Simulation summary

wurtzite AlN with Ca on 8.33% of the cation sites and Zr on 8.33% of the cation sites, stress-free, one quasi-random Al40Ca4Zr4N48 cell, uniform polarization reversal through the layered hexagonal structure
functional: PBEsol
remark: the same calculation in r2SCAN+rVV10 missed its lab check; real films switch at far lower fields
homogeneous-switching coercive field from the path's steepest slope, forward: 20.0 MV/cm
intrinsic coercive field from the maximum slope of the switching path, backward: 18.3 MV/cm

polar orthorhombic (Pca21) Hf0.5Zr0.5O2 with Gd on 12.5% of the cation sites and compensating vacancies on 3.12% of the O sites, stress-free, one quasi-random Hf14Zr14Gd4O62 cell, uniform polarization reversal with oxygen crossing the cation planes, through Pbcm
functional: r2SCAN+rVV10
remark: this method missed its lab check; real films switch at far lower fields
homogeneous-switching coercive field from the path's steepest slope, forward: 20.4 MV/cm
intrinsic coercive field from the maximum slope of the switching path, backward: 28.8 MV/cm

polar orthorhombic (Pca21) Hf$_{0.5}$Zr$_{0.5}$O$_2$ with Si on 6.25% of the cation sites, Hf$_{15}$Zr$_{15}$Si$_2$O$_{64}$ SQS (one configuration), (111) film strained biaxially by -1%, collective polarization reversal, o-t-o path
functional: PBEsol
remark: the same calculation in r2SCAN+rVV10 missed its lab check; the tetragonal structure is distorted; real films switch at far lower fields
homogeneous-switching coercive field from the path's steepest slope, forward: 10.4 MV/cm
intrinsic coercive field from the maximum slope of the switching path, backward: 8.5 MV/cm

polar orthorhombic (Pca21) Hf$_{0.5}$Zr$_{0.5}$O$_2$ with Ti on 6.25% of the cation sites, uniform switching with polar-spacer interchange, (001) film, ε$_{biax}$ = +2%, one quasirandom Hf$_{15}$Zr$_{15}$Ti$_2$O$_{64}$ cell
functional: PBEsol
remark: the same calculation in r2SCAN+rVV10 missed its lab check; real films switch at far lower fields
homogeneous-switching coercive field from the path's steepest slope, forward: 29.3 MV/cm
intrinsic coercive field from the maximum slope of the switching path, backward: 32.1 MV/cm

polar orthorhombic (Pca21) Hf$_{0.5}$Zr$_{0.5}$O$_2$ with Ce on 9.38% of the cation sites, no applied stress, one quasirandom Zr$_{15}$Hf$_{14}$Ce$_3$O$_{64}$ supercell, single-domain homogeneous reversal, Pbcm-mediated, O crossing from one side of the cation planes to the other
functional: r²SCAN
remark: the same calculation in r2SCAN+rVV10 missed its lab check; real films switch at far lower fields
homogeneous-switching coercive field from the path's steepest slope, forward: 15.6 MV/cm
intrinsic coercive field from the maximum slope of the switching path, backward: 15.6 MV/cm

Hf$_{0.5}$Zr$_{0.5}$O$_2$ (polar orthorhombic, Pca2_1) with Sc on 6.25% of cation sites and O-site vacancies of which 1.56% of O sites are compensating and 1.56% uncompensated, no applied stress, one quasirandom Hf$_{15}$Zr$_{15}$Sc$_2$O$_{62}$ supercell, single-domain homogeneous reversal, Pbcm-mediated, O crossing from one side of the cation planes to the other
functional: r2SCAN+rVV10
remark: this method missed its lab check; real films switch at far lower fields
homogeneous-switching coercive field from the path's steepest slope, forward: 16.0 MV/cm
intrinsic coercive field from the maximum slope of the switching path, backward: 15.6 MV/cm

polar orthorhombic (Pca21) ZrO$_2$ with B on 12.5% of the cation sites and compensating vacancies on 3.12% of the O sites, no applied stress, one quasirandom Zr$_{28}$B$_4$O$_{62}$ supercell, single-domain homogeneous reversal, Pbcm-mediated, O crossing from one side of the cation planes to the other
functional: r2SCAN+rVV10
remark: this method missed its lab check; the polar phase is strongly distorted; real films switch at far lower fields
homogeneous-switching coercive field from the path's steepest slope, forward: 42.0 MV/cm
intrinsic coercive field from the maximum slope of the switching path, backward: 45.8 MV/cm

polar orthorhombic (Pca21) Hf0.5Zr0.5O2 with Sr on 6.25% of the cation sites and compensating vacancies on 3.12% of the O sites, stress-free, one quasi-random Hf15Zr15Sr2O62 cell, uniform polarization reversal with the polar and spacer layers swapping roles
functional: r²SCAN
remark: the same calculation in r2SCAN+rVV10 missed its lab check; real films switch at far lower fields
homogeneous-switching coercive field from the path's steepest slope, forward: 5.8 MV/cm
intrinsic coercive field from the maximum slope of the switching path, backward: 1.8 MV/cm